Simulation summary

SbSe (space group C2/m, no. 12), two-dimensional structure, 3-layer / rev-vdW-DF2 / theoretical bandgap energy: 0.00 eV
TaMoNiAl (space group F-43m), (110) surface, 10.8 Å film / HISS / work function Φ: 4.52 eV
In₂Mg₄LiNaSe₈ (space group Pm, no. 6) / BLYP (remark: doubtful: it includes the strain energy of another functional's geometry) / ΔHf: -1.15 eV atom⁻¹
Mo₂Si (space group I4/mcm, no. 140), neutral interstitial O atom, simulation box of 24 atoms / vdW-DF2 / mean density of states in a window of roughly ±0.4 eV centred on EF: 0.671 states/eV per atom
Ba3Sc2NbO9 (space group P-3m1), neutral Sc vacancy, 30-atom cell / r²SCAN / avg. 1NN radial relaxation around the defect (+ outward, − inward): 0.123 Å / maximum host-atom displacement: 0.209 Å
LiNbO3-type TiZnO₃, Pd at the Ti position, 1 out of 8 / vdW-DF2 (remark: doubtful: it includes the strain energy of another functional's geometry) / substitution energy E_sub: 8.88 eV
In₅CoLa (space group P4/mmm, no. 123), Pd at the Co position, 1 out of 4 / r2SCAN+rVV10 / mean density of states in a window of roughly ±0.4 eV centred on EF: 0.440 states/eV per atom
InAlGaN₃ (space group Cc, no. 9) / HSE (remark: doubtful: it includes the strain energy of another functional's geometry) / ΔH_mix relative to GaAl₂N₃ (Cc) and GaIn₂N₃ (Cc): 16.93 meV/atom
ZnCu₆Pt (space group P6̄m2, no. 187) / HISS / mean density of states in a window of roughly ±0.4 eV centred on EF: 0.244 states/eV per atom
Al₃B₅N₅P₃ (space group Cm, no. 8), two-dimensional structure, 2-layer / optB88-vdW / electron effective mass m*: 0.67 m0
Al₃Ir (space group P6₃/mmc, no. 194), Ta at the Ir position, 5.56% Ta substitution / GGA-PBEsol / mean density of states in a window of roughly ±0.4 eV centred on EF: 0.220 states/eV per atom
CdRb₂Cl₂Br₂ (space group I4/mmm, no. 139) / HSE / atomic volume: 34.1 Å³ per atom
V₂Se₅ (space group Pmmn, no. 59) / LDA / theoretical bandgap energy: 0.19 eV
Tl₂SeI₄ (space group I4/mmm, no. 139), neutral interstitial O atom, 28-atom simulation cell, with respect to the elemental phases / SevenNet-0 (machine-learned potential) / formation enthalpy: -1.09 eV
Cu2HgGeS3Te (space group Cm), (010) surface, 4.0 Å film / PET-MAD-S 1.6 (machine-learned potential) / specific surface energy: 0.43 J/m²
MoBaO₄ (space group C2/c, no. 15) / GGA-PBEsol / strong optical absorption onset E_onset at 10 μm⁻¹: 4.236 eV / optical reflectivity at a wavelength of 589 nm: 14.43 % / index of refraction at 589 nm: 2.225 / extinction coefficient k at 589 nm: 0.000 / index of refraction at 193 nm: 2.348 / extinction coefficient k at 193 nm: 0.753
Zr₂ScMg(110) (space group P4mm, no. 99), thickness t = 8.9 Å / HSE / work function Φ: 3.50 eV
Hf10MoGe5 (space group C2/m), close pair / HISS / mean density of states in a window of roughly ±0.4 eV centred on EF: 0.423 states/eV per atom
Fe2PdNi (space group I4/mmm), (100) surface, 3.6 Å film / EAM (force field) / specific surface energy: 1.69 J/m²
ZnHgCdS₃ (space group C2, no. 5) / GLLB-SC / orientationally averaged effective hole mass (harmonic average): 0.751 m0
W₂Ti₂CN (space group I4̄m2, no. 119) / PET-OMAD-S (machine-learned potential) / Voigt–Reuss–Hill shear modulus: 96.09 GPa / Hill Young's modulus EH: 251.7 GPa / elastic stiffness coefficient c11: 452.4 GPa / elastic stiffness coefficient c12: 159.5 GPa / elastic stiffness coefficient c13: 162.8 GPa / elastic stiffness coefficient c33: 226.5 GPa
Ru₈V₅TaSc₂ (space group I4/mmm, no. 139) / r²SCAN / atomic volume: 14.3 Å³ per atom
IrLi₂Cl₆ (space group R3̄, no. 148), two-dimensional structure, 1 ML / rMS-RPBEl / magnetic moment: 0.11 Bohr magnetons per atom
AlGaIn₂Se₆(001) (space group C2/c, no. 15), thickness t = 10.5 Å / HISS / CBM depth below vacuum: 4.20 eV